We ran BEEF-vdW on monoclinic SrCaPtCuAl₄ (C2, No. 5) (C2 order) (remark: doubtful: it includes the strain energy of another functional's geometry) and found that its total-energy difference E − E(ordered Amm2) is 3.363 meV atom⁻¹.

We ran r2SCAN+SOC on orthorhombic Ti₄Ir₂Si₃Ge (Immm, No. 71) (remark: doubtful: it includes the strain energy of another functional's geometry) and found that its total-energy difference E − E(ordered Amm2) is -1.002 meV atom⁻¹.